formula; symmetry; system; functional; density of states within about 0.2 eV of the Fermi level [states/eV per atom]; mean Fermi velocity [10⁵ m/s]; spin polarisation near the Fermi level [%]; largest spin moment on one atom [μB]
Fe3In; Pm-3m; on the lattice of Pt3In; DFT (PBE); 0.912; 2.649; -51.19; 2.671